First-principles data

Q: What does r²SCAN+rVV10 with HSE06 band edges give for the tetragonal Zr3GeO8 (001)/HfO2 (001) [Pbca] heterojunction?
A: The valence band discontinuity ΔE_v (positive if higher in Zr3GeO8) is -0.0557 eV and the conduction band discontinuity ΔE_c (positive if higher in Zr3GeO8) is -0.350 eV.

Task: estimate the r²SCAN+rVV10 result for orthorhombic Sr3As4 (010) on top of tetragonal BaTiO3 (110).
Answer: ideal work of separation 1.15 J/m², shortest interatomic distance across the interface 2.27 Å and dipole potential step across the interface 0.0661 eV